Calculated properties

Q: What does rev-vdW-DF2 give for the band of the bend of OH bonded to Si (the lower in wavenumber of 2 such; one mode per cell) at the reacting site after the step O-H* + SiMe3(NMe2) → O-SiMe2(NMe2)* + CH4 on SiO2 (amorphous, surface OH: 4.1 nm⁻²) (1.5 nm² cell) (remark: not checked against measurements; one small patch, and a learned potential made the glass; the product may have lower forms)?
A: The infrared intensity I_⊥ (per cell, field perpendicular to the surface plane) is 8.2 km/mol.

Task: estimate the DFT-PBEsol result for the band of the Si-H stretch of SiH bonded to three Si (3 modes per cell) at the reacting site after the step AsH3(g) → AsH2* + H* (at two bonded surface atoms (bare Si and bare Si)) on otherwise H-covered Si(110) (1.3 nm² cell) (remark: not checked against measurements; the product may have lower forms).
Answer: infrared intensity I_⊥ (per cell, field perpendicular to the surface plane) 16 km/mol

Q: What does r2SCAN+rVV10 give for the band of the N-H stretch of weakly hydrogen-bonded NH bonded to two Si (mixed with the antisymmetric N-H stretch of NH2 bonded to Hf and Si; one mode per cell) at the reacting site after the step N-H* + Hf(NMe2)4 → N-Hf(NMe2)3* + HNMe2 on β-Si3N4(0001) with 6.0 NH2/nm² and 6.0 NH/nm² (1.5 nm² cell) (remark: not checked against measurements; the product may have lower forms)?
A: The infrared intensity I_⊥ (per cell, field perpendicular to the surface plane) is 2.7 km/mol.

Q: What does DFT-PBEsol give for the band of the bend of OH bonded to two Hf (the higher in wavenumber of 2 such; 2 modes per cell) at the reacting site before the step O-H* + MoO2Cl2 → O-MoO2Cl* + HCl on HfO2(-111) (monoclinic, hydroxylated, terminal OH 2.3/nm², bridging OH 2.3/nm²) (1.3 nm² cell) (remark: not checked against measurements)?
A: The infrared intensity I_⊥ (per cell, field perpendicular to the surface plane) is 0.7 km/mol.